{"formula": "a-HfO2 with a surface OH coverage of 6.7 per nm²", "case": "HfCl4 adsorbed on a full inhibitor layer of pivalic acid (bound by tBuCOOH + OH* → C5H9O2* + H2O; 3.3 per nm²), 1.19 nm² supercell, gas pressure 10 Pa", "xc": "transition-state theory on rev-vdW-DF2//r2SCAN+rVV10", "remark": "not checked against measurements; it binds more strongly between the inhibitors; one patch of a glass that a learned potential made; rates may be too high at low temperature; with estimated vibrations", "log10 of the equilibrium site occupancy (fraction of sites) by the intact molecule at 250 °C, neglecting reactions": -10.0}
{"formula": "bare TiN(100) surface", "case": "reaction C2H5S* → C2H5* + S* at a full inhibitor layer of diethyl disulfide (bound by Et2S2 → 2 C2H5S*; 2.8 per nm²), 1.78 nm² supercell", "xc": "optB88-vdW//r2SCAN+rVV10", "remark": "r2SCAN+rVV10 missed its lab check on layers' densities and losses; a lower path may exist", "activation energy [eV]": 1.90}